First-principles data

compound, case, method, remark, result
CCHO(a) → CCO(a) + H(a) on the Ru(10-11) facet, -, harmonic transition-state theory on rev-vdW-DF2, this method missed its lab check on barriers, "decadic logarithm of the forward rate coefficient in s⁻¹ at 200 °C 8.5; decadic logarithm of the forward rate coefficient in s⁻¹ at 300 °C 9.5; decadic logarithm of the forward rate coefficient in s⁻¹ at 400 °C 10.2; lg(k_rev/s⁻¹) at 300 °C, site-normalised, unit coverages 4.7"
reaction CH3C(CH2)CH3* + O* → CH3C(CH2)CH2* + OH* on the Mo(110) surface, -, harmonic transition-state theory on r2SCAN+rVV10//rev-vdW-DF2, the same calculation in rev-vdW-DF2 missed its lab check on barriers, "lg(k_f/s⁻¹) at 200 °C, site-normalised, unit coverages 0.6; lg(k_f/s⁻¹) at 300 °C, site-normalised, unit coverages 2.8; lg(k_f/s⁻¹) at 400 °C, site-normalised, unit coverages 4.3; lg(k_rev/s⁻¹) at 300 °C, site-normalised, unit coverages 4.3"
reaction Rh(cod)* + O* → Rh(cyclo[CH2CH2CHCHCH2CHCHCH])* + OH* on Rh(111), "cod: 1,5-cyclooctadiene", harmonic transition-state theory on RPBE//rev-vdW-DF2, -, "lg(k_f/s⁻¹) at 200 °C, site-normalised, unit coverages -0.9; lg(k_f/s⁻¹) at 300 °C, site-normalised, unit coverages 1.6; lg(k_f/s⁻¹) at 400 °C, site-normalised, unit coverages 3.3; lg(k_rev/s⁻¹) at 300 °C, site-normalised, unit coverages 5.3"
the reaction Ir(hfac)(CO)2* → Ir(hfac)(CO)* + CO* on Ir(111), hfac: hexafluoroacetylacetonate, harmonic transition-state theory on r2SCAN+rVV10//rev-vdW-DF2, the same calculation in rev-vdW-DF2 missed its lab check on barriers, "decadic logarithm of the forward rate coefficient in s⁻¹ at 200 °C 10.1; decadic logarithm of the forward rate coefficient in s⁻¹ at 300 °C 10.6; decadic logarithm of the forward rate coefficient in s⁻¹ at 400 °C 11.0; lg(k_rev/s⁻¹) at 300 °C, site-normalised, unit coverages 8.0; log10 γ at 300 °C, γ = reaction probability per gas-surface collision 0.0"
the reaction SiH2Cl2* → SiHCl2* + H* on Si-terminated C54-TiSi2(111) precovered with 10.3 Cl per nm², 1.36 nm² cell, harmonic transition-state theory on rev-vdW-DF2, "this method missed its lab check on clean surfaces' barriers; the surface itself rearranges; the layer rearranges into a lower form than its reference; an adsorbed state may be short-lived; the layer has a lower arrangement that the search missed; counts from the reactant's rearranged layer; the top may be too high, as its layer is in a higher form than the reactant's; may include a further rebuilding of the surface", decadic logarithm of the forward rate coefficient in s⁻¹ at 200 °C -3.5; decadic logarithm of the forward rate coefficient in s⁻¹ at 300 °C -0.8; decadic logarithm of the forward rate coefficient in s⁻¹ at 400 °C 1.1
the reaction CN* → C* + N* on N-terminated ε-TaN(10-11), -, harmonic transition-state theory on RPBE//rev-vdW-DF2, -, "decadic logarithm of the forward rate coefficient in s⁻¹ at 200 °C -10.6; decadic logarithm of the forward rate coefficient in s⁻¹ at 300 °C -6.5; decadic logarithm of the forward rate coefficient in s⁻¹ at 400 °C -3.6; lg(k_rev/s⁻¹) at 300 °C, site-normalised, unit coverages -6.4"
dissociation of SiF2I* into SiFI* and F* on Si-terminated hexagonal MoSi2(10-11), -, harmonic transition-state theory on RPBE//rev-vdW-DF2, -, decadic logarithm of the forward rate coefficient in s⁻¹ at 200 °C 9.4; decadic logarithm of the forward rate coefficient in s⁻¹ at 300 °C 9.9; decadic logarithm of the forward rate coefficient in s⁻¹ at 400 °C 10.2